With HSEsol, we obtain for neutral interstitial O in monoclinic Y₆AsSe₅ (space group No. 12) (supercell size: 36 atoms) a DOS within ~0.4 eV of E_F of 0.334 states/eV per atom.

Calculations on tetragonal Ba₂Zn₄Ga₃Si (space group No. 115) with DFT-PBEsol yield a DOS within ~0.4 eV of E_F of 0.455 states/eV per atom.

Calculations on cubic Ta₂Ir₆B (space group No. 225) with DFT-HSE06 yield a DOS within ~0.4 eV of E_F of 0.362 states/eV per atom.

With r2SCAN+D3(BJ), we obtain for hexagonal Ti₄AlC₃ (space group No. 194) a DOS within ~0.4 eV of E_F of 0.262 states/eV per atom.

With HISS, we obtain for a neutral H interstitial in Zr4C3Si (space group P63/mmc) (64-atom cell) (remark: doubtful) a DOS within ~0.4 eV of E_F of 0.169 states/eV per atom.

Calculations on orthorhombic La₄NP₂Bi (space group No. 63) with DFT-r2SCAN yield a DOS within ~0.4 eV of E_F of 0.171 states/eV per atom.

Calculations on a neutral vacant Lu site in tetragonal Cs₂Lu₂Bi₂S (space group No. 139) (supercell size: 35 atoms) with DFT-HSE06 yield a DOS within ~0.4 eV of E_F of 0.267 states/eV per atom.

With vdW-DF3-opt2, we obtain for monoclinic Sr₃Pd₇Si₂ (space group No. 12) a DOS within ~0.4 eV of E_F of 0.393 states/eV per atom.

With DFT-r2SCAN, we obtain for a neutral W-on-As antisite defect (8-fold site) in monoclinic tungsten diarsenide (WAs₂) (space group No. 12) (supercell size: 36 atoms) a DOS within ~0.4 eV of E_F of 0.439 states/eV per atom.

Calculations on trigonal Hf₂ZrSe₂Te₄ (space group No. 156) with rVV10 yield a DOS within ~0.4 eV of E_F of 0.253 states/eV per atom.

Calculations on a neutral vacant Mo site in tetragonal ordered W₀.₇₅Mo₀.₂₅GeSi (space group No. 99) (supercell size: 48 atoms) with r2SCAN+SOC yield a DOS within ~0.4 eV of E_F of 0.190 states/eV per atom.

Calculations on a neutral Mn vacancy (site 1 of 4) in NbMn8Ru3 (space group P3m1) (36-atom cell) with r2SCAN+rVV10 yield a DOS within ~0.4 eV of E_F of 1.097 states/eV per atom.

With DFT (LDA), we obtain for rhombohedral Ta₂NbAg₆ (space group No. 166) a DOS within ~0.4 eV of E_F of 0.407 states/eV per atom.

Calculations on a substitutional Cu impurity at the Ni site (site 2 of 5) in tetragonal MnFe₅CoNi₅ (space group No. 99) (Cu doping level: 10%) with DFT-PBEsol yield a DOS within ~0.4 eV of E_F of 0.978 states/eV per atom, a spin polarisation in the vicinity of the Fermi level of -8.93 %, a net magnetic moment of the simulation cell (spin only) of 32.14 μ_B and a largest single-site spin moment (m_max) of 2.562 μ_B.

With r2SCAN+SOC, we obtain for Sc3Zr (space group C2/m) a DOS within ~0.4 eV of E_F of 1.495 states/eV per atom.

Calculations on Ba2CaTaO6 (space group C2/m) with DFT-r2SCAN yield a DOS within ~0.4 eV of E_F of 0.860 states/eV per atom.

Calculations on a substitutional Ni impurity at the Cu site in hexagonal Y₂AuCuSi₂ (space group No. 187) (sublattice concentration 1/4) with DFT-PBEsol yield a DOS within ~0.4 eV of E_F of 0.469 states/eV per atom.

With DFT-PBEsol, we obtain for hexagonal Hf₂TlC (space group No. 194) a DOS within ~0.4 eV of E_F of 0.271 states/eV per atom.

Calculations on a substitutional Ru impurity at the Fe site in L12 Fe₃Ga (sublattice concentration 1/24) with EV93 yield a DOS within ~0.4 eV of E_F of 0.568 states/eV per atom, a spin polarisation in the vicinity of the Fermi level of -26.15 %, a net magnetic moment of the simulation cell (spin only) of 55.23 μ_B and a largest single-site spin moment (m_max) of 2.475 μ_B.

With DFT-HSE06, we obtain for a neutral Co-on-Fe antisite in Fe2Co3 (space group I4/mmm) (25-atom cell) a DOS within ~0.4 eV of E_F of 0.239 states/eV per atom, a spin polarisation in the vicinity of the Fermi level of -19.30 %, a net magnetic moment of the simulation cell (spin only) of 58.13 μ_B and a largest single-site spin moment (m_max) of 3.232 μ_B.

With DFT-HSE06, we obtain for P substituting for C in HfZrCN (space group I-4m2) (1 in 8) a DOS within ~0.4 eV of E_F of 0.211 states/eV per atom.

With DFT-PBEsol, we obtain for a substitutional I impurity at the Te site in tetragonal ZrInTe (space group No. 129) (sublattice concentration 1/8) a DOS within ~0.4 eV of E_F of 0.493 states/eV per atom.

Calculations on S substituting for O (next to 2 Ir and 1 Ni) in IrNiO4 (space group I41md) (1 in 16) with DFT-PBEsol yield a DOS within ~0.4 eV of E_F of 0.616 states/eV per atom, a spin polarisation in the vicinity of the Fermi level of -0.02 %, a net magnetic moment of the simulation cell (spin only) of 3.209 μ_B and a largest single-site spin moment (m_max) of 0.911 μ_B.

With SCAN, we obtain for a substitutional Cl impurity at the O site (next to 3 Ir) in rhombohedral MoIr₃O₈ (space group No. 148) (sublattice concentration 1/16) a DOS within ~0.4 eV of E_F of 0.339 states/eV per atom.

Calculations on Y2PtSi3 (space group P6/mmm) with DFT-r2SCAN yield a DOS within ~0.4 eV of E_F of 0.303 states/eV per atom.

With r2SCAN+D3(BJ)-ATM, we obtain for monoclinic ordered W₀.₇₅Mo₀.₂₅Ge₀.₅Si₁.₅ (space group No. 12) a DOS within ~0.4 eV of E_F of 0.117 states/eV per atom.

Calculations on Pb substituting for Mg in MgPtPdAu (space group Pmmm) (1 in 8) with HISS yield a DOS within ~0.4 eV of E_F of 0.284 states/eV per atom.

With DFT-r2SCAN, we obtain for a substitutional Zn impurity at the Al site (next to 2 Al, 4 B and 8 Fe) in tetragonal Fe₄Al₃B₂ (space group No. 123) (sublattice concentration 1/12) a DOS within ~0.4 eV of E_F of 0.535 states/eV per atom.

Calculations on a neutral vanadium-on-Ru antisite defect in tetragonal V₂MoRu (space group No. 123) (supercell size: 32 atoms) with WC yield a DOS within ~0.4 eV of E_F of 0.645 states/eV per atom.

With DFT-r2SCAN, we obtain for a substitutional Mg impurity at the Ni site (4-fold site) in tetragonal CuNi₅Te₈ (space group No. 119) (sublattice concentration 1/10) a DOS within ~0.4 eV of E_F of 0.615 states/eV per atom.

With HSE12s, we obtain for a substitutional Al impurity at the Mg site in tetragonal CaMg₄Pd₂ (space group No. 136) (sublattice concentration 1/16) a DOS within ~0.4 eV of E_F of 0.364 states/eV per atom.

Calculations on Os substituting for Fe in Ba3RuFe2O9 (space group P-3m1) (1 in 4) with DFT-PBEsol (remark: doubtful) yield a DOS within ~0.4 eV of E_F of 0.372 states/eV per atom, a spin polarisation in the vicinity of the Fermi level of -22.27 %, a net magnetic moment of the simulation cell (spin only) of 14.27 μ_B and a largest single-site spin moment (m_max) of 3.565 μ_B.